Calculated properties

La2NBi, thin (100)-oriented layer, with a thickness of about 7 Å by DFT-PBEsol => lattice constant a 4.771 Å, lattice constant b 9.414 Å, mean distance to the nearest neighbour 2.566 Å, height between the outermost atoms 4.849 Å
RhNi3Al4 [P4/mmm] by PET-OMat-S (machine-learned potential) => shear modulus (Hill average) 78.28 GPa, Young's modulus (Hill average) 202.8 GPa, elastic constant C11 229.9 GPa, elastic constant C12 127.9 GPa, elastic constant C13 139.0 GPa, elastic constant C33 214.7 GPa
(1 1 0) CoPdNi2 surface [P4/mmm], 5.4 Å slab by DFT-PBEsol => net moment 0.90 μB/atom
Ag6NbSbSe6Te2 [R3m] by SCAN (remark: doubtful: it includes the strain energy of another functional's geometry) => energy of formation -0.16 eV/atom
La3BiIn4O12 [Pm] by revTPSS => calculated band gap 2.98 eV
Sc3GeN [P4/mbm], (101) surface, 3.5 Å film by DFT (r2SCAN) => electron affinity 2.55 eV
K4AgAuBr10 [P4mm] by B3PW91 => calculated band gap 1.04 eV
Pb4Sn3S5Se2 [Cm], neutral antisite Pb on the Sn sublattice (site 1 of 3), cell size N_atoms = 42 by hybrid DFT (HSE06) (remark: doubtful: the cells may differ in a second way, such as a distortion that only some of them made, so their differences needn't come from the stated change) => calculated widest gap near the Fermi level 0.382 eV, calculated gap between filled and empty levels 0.382 eV
(0 1 0) WInO4 surface [Cmmm], 10.5 Å slab by DFT (r2SCAN) => density of states within about 0.2 eV of the Fermi level 0.580 states/eV per atom
Au4In10Bi [P-1], neutral vacant Au site (site 1 of 2), supercell size: 30 atoms, reference: pure elements by DFT (LDA) (remark: doubtful: it includes the strain energy of another functional's geometry) => defect formation energy 1.21 eV
(10-10) Zr3PtNi2Zn3 surface [P-62m], 12.0 Å slab by DFT (r2SCAN) => work function 3.81 eV
Hf2Sn2S5Se3 [P3m1], In substituting for Sn (next to 3 S and 3 Se), 1 in 6 by r²SCAN+D3(BJ) => substitution energy 0.36 eV
Ga4AlAs4Sb [R3m] by DFT-PBEsol => elastic constant C44 34.20 GPa, Poisson's ratio (Hill average) 0.257, Vickers hardness (empirical estimate) 5.678 GPa, longitudinal speed of sound in a polycrystal 4.765 km/s, transverse speed of sound in a polycrystal 2.725 km/s, elastic Debye temperature 313.2 K
(0001) Ti3AsSe3 surface [P6_3/m], 8.8 Å slab by r²SCAN+SOC => density of states within about 0.2 eV of the Fermi level 1.041 states/eV per atom
RhCoNiAl3 [P4mm], substitutional Cu impurity at the Rh site, 1/4 substitution by DFT-PBEsol => lattice constant a 2.879 Å, lattice constant c 8.728 Å, mean distance from the doped site to its 14 nearest neighbours 2.711 Å, change in volume per atom -0.275 %
(0 0 1) ScAsSe surface [Pnma], 9.0 Å slab by DFT (r2SCAN) => surface energy 0.65 J/m2